According to SevenNet-l3i5 (machine-learned potential), KTmSe2 (space group R-3m, #166) (remark: without LO-TO splitting) has a highest-frequency Γ mode without LO–TO splitting of 170 cm^-1. According to MACE-MPA-0 (machine-learned potential), Nb4W2CoAl (space group R-3m, #166) (remark: without LO-TO splitting) has a highest-frequency Γ mode without LO–TO splitting of 319 cm^-1. At the PET-MAD-S 1.6 (machine-learned potential) level, TaWTi3C5 (space group R3m, #160) (remark: without LO-TO splitting) shows a highest-frequency Γ mode without LO–TO splitting of 662 cm^-1. According to GFN1-xTB (tight binding), Pb4CdSe3Te2 (space group R-3m, #166) (remark: without LO-TO splitting) has a highest-frequency Γ mode without LO–TO splitting of 182 cm^-1.